Simulation summary

When a B atom (bonded to 3 Cl, and to O of the surface) of intact adsorbed BCl3 on bare α-Al2O3(0001) (coverage 0.73 per nm²) is calculated with r2SCAN ΔSCF on r2SCAN+rVV10 geometries (remark: its lab check passed, but had no case like this; at best metastable, as a reacted form is lower; a bond of the surface opens), the EB(B 1s) (adsorbate-free surface E_vac = 0, calibrated to one experimental line) is 199.20 eV.